- bond scission of adsorbed CHCHCHC that gives CCHCHC* and H* on tungsten (110): rev-vdW-DF2 (remark: this method missed its lab check) activation barrier from the adsorbed reactant 0.63 eV
- gaseous RhClBr2⁻, quartet, anion of: dibromochlororhodium: B2GP-PLYP-D3(BJ)//ωB97X-D3(BJ) (remark: a ground state's spin is unsure) electronic energy of the doublet relative to the quartet 0.04 eV
- the reaction Mo((CH3)3CN)2(N(CH3)2)2* → Mo((CH3)3CN)2(N(CH3)2)* + N(CH3)2* on Mo(321): rev-vdW-DF2 (remark: this method missed its lab check) activation barrier from the adsorbed reactant 0.18 eV, energy of the transition state relative to the gas-phase reactant -4.43 eV
- Ge–Si bond oxidation in Ge(SiH3)(OH)2-SiH3 (SiGe model cluster) by aqueous HO2⁻, multistep oxidation in 1 M etchant with 3 extra explicit solvent waters: r2SCAN-D4/SMD//B3LYP-D4 (remark: this method missed its lab check; no saddle was found, so a constrained structure stands in for it) Gibbs energy of the first transition state relative to the separated reactants (Ge-O forms, 25 °C) 20.0 kJ/mol
- reaction Rh(CH2CHCH2)3(g) + 3/2 H2(g) → Rh(s) + 3 CH3CHCH2(g): RPBE//rev-vdW-DF2 (remark: this method missed its lab check, putting depositions too far uphill) electronic reaction energy -2.39 eV, reaction free energy with each gas at 1 bar (200 °C) -3.03 eV, reaction free energy with each gas at 1 bar (300 °C) -3.21 eV, reaction free energy with each gas at 1 bar (400 °C) -3.38 eV
- TiAl3 (space group I4/mmm), Mo on Ti's site: optB86b-vdW on r2SCAN geometries (remark: not checked against measurements) solution energy (against bulk Mo and bulk Ti) 0.20 eV
- amorphous indium gallium oxide with an atomic In:Ga ratio of 1:1, O atom (bonded to 4 In; 3.56 Å from the defect) at an O vacancy (charge +2; the missing O was bonded to 2 In and 1 Ga; nearest metals In at 2.1 Å, In at 2.4 Å, Ga at 2.6 Å, Ga at 3.6 Å and In at 3.7 Å): r²SCAN (remark: not checked against measurements; a learned potential made the glass; includes a lasting rearrangement of the glass; without the cell's charged background, about 0.2 eV higher per unit of positive charge; with the core hole its sign may differ) initial-state O 1s binding-energy shift (relative to its element's mean in the defect-free film) -0.40 eV, initial-state O 1s binding-energy shift (relative to the same atom without the defect) -0.01 eV
- AlN(0001) with 3/4 ML NH2 and 1/4 ML NH3 on the top-layer Al atoms, tricarbonyl(cycloheptatriene)molybdenum adsorbed, 1.00 nm² of surface per supercell: transition-state theory on rev-vdW-DF2//r2SCAN+rVV10 (remark: not checked against measurements; the polar slab has an unscreened field) Arrhenius activation energy of molecular desorption (250 °C) 0.49 eV, log10 of the rate constant of molecular desorption in s⁻¹ (150 °C) 11.8, log10 of the rate constant of molecular desorption in s⁻¹ (250 °C) 13.0
- freestanding Hf0.5Zr0.5O2 membrane with (011) faces and 8 cation layers, derived from the polar oIII polymorph (Pca2_1), polar axis c, Hf and Zr in alternate planes, at -3% biaxial strain, bare, faces named by its polarization as cut: r2SCAN+rVV10 (remark: not checked against measurements; the film left that phase as it relaxed, and what it became depends on the search) mean bond length in cation layer 7 (counted from the polarization's positive face) 2.125 Å, mean bond length in cation layer 8 (counted from the polarization's positive face) 2.097 Å
- titanium nitride (space group #225), free-standing (100) nanofilm (thickness 4.02 nm), thickness 19 ML, temperature 300 K, current direction [011], resolved by atomic-sphere weights: r²SCAN share of the ballistic conductance (layer 7 from the top, Ti/N) 5.3 %, share of the ballistic conductance (layer 8 from the top, Ti/N) 5.3 %, share of the ballistic conductance (layer 9 from the top, Ti/N) 5.2 %, share of the ballistic conductance (layer 10 from the top, Ti/N) 5.3 %
- Si0.5Ge0.5(100) surface with OH bound to the Si atom and H to the Ge atom of each dimer, on alternating sides of the row, surface O atom (bonded to 2 H; accepting an H bond from O, donating an H bond to O; 0.4 Å above the adsorbate-free surface's top heavy atom) beside reacted H2O2 (split into O (on Si), OH (on Si) and H2O (with OH from the slab, with no bond to the surface)), adsorbed at a surface density of 0.82 × 10¹⁴ per cm²: r2SCAN ΔSCF on r2SCAN+rVV10 geometries (remark: one random arrangement of the alloy; other products may be lower) core-level O 1s binding energy (from the vacuum level of the adsorbate-free surface, calibrated to one measured line) 537.60 eV
- fluorinated monoclinic HfO2(-111), with 18.3 F per nm², reaction Hf(CH3COO)* + F* + CH3COOH(g) → Hf(CH3COO)2* + HF(g) at a top Hf atom (originally bonded to already come out onto the surface, 6.3 Å from its site, and has 6 F), in a rebuilt form of the surface, 1.31 nm² cell: HSE06-D3(BJ)//r2SCAN+rVV10 (remark: not checked against measurements; a state may be metastable; crowded by its periodic images; the surface has many rebuilt forms, and lower ones may exist; the surface is metastable, as it has a lower form) reaction energy of the ligand's uptake -0.54 eV